{"compound": "ZrHfO4", "space_group": "Pc, #7", "system": "Pt-for-Hf substitution (Pt_Hf), M_tot = 0 μ_B at q = 0, M_tot = 1 μ_B at q = -1", "method": "r2SCAN", "remark": "such barriers missed their lab check, and real ones can be far lower", "electron capture barrier from Marcus theory (initial charge state 0) [eV]": 0.11}
{"compound": "monoclinic HfO2", "space_group": "P21/c", "system": "Au on Hf's site, net spin 0 μB at charge +1 and 1 μB at charge 0, in a metastable form at charge 0", "method": "DD-r2SCAN", "remark": "one charge is never the lowest (negative U); such barriers missed their lab check, and real ones can be far lower", "electron capture barrier from Marcus theory (initial charge state +1) [eV]": 1.97}
{"compound": "GaN", "system": "interstitial W atom (W_i), total spin moment of 1 μB in the +3 charge state and 2 μB in the +2 charge state, with a metastable structure in the +2 charge state", "method": "HISS", "remark": "such barriers missed their lab check, and real ones can be far lower", "electron capture barrier from Marcus theory (initial charge state +3) [eV]": 0.26, "Marcus barrier for hole capture in charge state +2 [eV]": 0.82}
{"compound": "diamond cubic Si", "space_group": "Fd-3m", "system": "Fe on Si's site, net spin 3 μB at charge +1 and 4 μB at charge 0", "method": "HSE06", "remark": "the spin is unsure; the carrier changes its orbital on the way; such barriers missed their lab check, and real ones can be far lower", "Marcus barrier for hole capture in charge state 0 [eV]": 0.00}
{"compound": "4H-SiC", "system": "interstitial Pt atom (Pt_i), M_tot = 0 μ_B at q = 0, M_tot = 1 μ_B at q = -1", "method": "HSE06", "remark": "from an extrapolated curve; such barriers missed their lab check, and real ones can be far lower", "electron capture barrier from Marcus theory (initial charge state 0) [eV]": 0.05, "Marcus barrier for hole capture in charge state -1 [eV]": 1.64}
{"compound": "monoclinic ZrO2", "space_group": "P21/c", "system": "Ru on Zr's site, net spin 0 μB at charge -2 and 1 μB at charge -3", "method": "DD-r2SCAN", "remark": "a lower electronic state was found; one charge is never the lowest (negative U); one vibration describes it poorly; the host also self-traps holes; from an extrapolated curve; such barriers missed their lab check, and real ones can be far lower", "Marcus barrier for hole capture in charge state -3 [eV]": 1.03}
{"compound": "beta-Si3N4", "space_group": "P6_3/m, #176", "system": "Ge-for-Si substitution complexed with a N vacancy defect (Ge_Si–Vac_N), N site in a shell of 3 Si, mean radius 1.74 Å, charge states -1 and -2 with net moments of 0 μB and 1 μB respectively, the -1 state being metastable", "method": "DD-r2SCAN", "remark": "such barriers missed their lab check, and real ones can be far lower", "electron capture barrier from Marcus theory (initial charge state -1) [eV]": 0.10}
{"compound": "Si2N2O", "space_group": "Cmc21", "system": "vacancy of Si, net spin 1 μB at charge -1 and 0 μB at charge -2, in a metastable form at charge -2", "method": "r2SCAN", "remark": "one charge is never the lowest (negative U); other motions may carry the capture; the carrier moves to other atoms on the way, and a lower barrier may exist; such barriers missed their lab check, and real ones can be far lower", "Marcus barrier for hole capture in charge state -2 [eV]": 0.25}
{"compound": "corundum (Al2O3)", "system": "Pd-for-Al substitution (Pd_Al), M_tot = 1 μ_B at q = 0, M_tot = 2 μ_B at q = -1", "method": "DD-r2SCAN", "remark": "such barriers missed their lab check, and real ones can be far lower", "Marcus barrier for hole capture in charge state -1 [eV]": 1.17}
{"compound": "alpha-quartz SiO2", "space_group": "P3221", "system": "Pd on Si's site, net spin 1 μB at charge -1 and 0 μB at charge -2, in a metastable form at charge -2", "method": "HSE06", "remark": "a lower electronic state was found; other motions may carry the capture; one vibration describes it poorly; a lower state was found; such barriers missed their lab check, and real ones can be far lower", "electron capture barrier from Marcus theory (initial charge state -1) [eV]": 0.36}
{"compound": "beta-Ga2O3", "space_group": "C2/m", "system": "vacancy of O next to interstitial H, on the O site with 3 Ga neighbours at a mean 1.91 Å, net spin 0 μB at charge +3 and 1 μB at charge +2, in a metastable form at charge +3", "method": "HISS", "remark": "it has rearranged away from the named sites; one charge is never the lowest (negative U); the pair isn't bound at some charges; one vibration describes it poorly; the host also self-traps holes; from an extrapolated curve; such barriers missed their lab check, and real ones can be far lower", "Marcus barrier for hole capture in charge state +2 [eV]": 0.12}
{"compound": "wurtzite AlN", "space_group": "P63mc", "system": "Ni on Al's site, net spin 2 μB at charge -1 and 1 μB at charge -2", "method": "r2SCAN", "remark": "such barriers missed their lab check, and real ones can be far lower", "electron capture barrier from Marcus theory (initial charge state -1) [eV]": 0.00}